DFT results

TiHfGa6 (P4/mmm); r2SCAN; resistivity ρ at 300 K 19.6 μΩ·cm